DFT results

We ran HSE06 on V_I[0] in a sheet of magnesium iodide (MgI2) (periodic cell with 36 atoms) and found that its conduction band minimum below the vacuum level is 3.07 eV.
When the (001) surface of beta-GaAlO3 (space group C2/m) (22.4 Å film) is calculated with PBE+D4, the conduction band minimum below the vacuum level is 5.72 eV.
We ran GGA-PBEsol on the (110) chalcopyrite copper gallium diselenide surface (space group No. 122) (slab thickness = 5.9 Å) and found that its conduction band minimum below the vacuum level is 4.77 eV. Experimentally, CuGaSe2 (I-42d) has an electron affinity of 4 eV.
We ran GGA-PBE on the (11-20) rhombohedral ordered Sn0.25Si0.25Ge0.5 surface (space group No. 160) (8.2 Å slab, dangling bonds saturated with H) and found that its conduction band minimum below the vacuum level is 3.35 eV.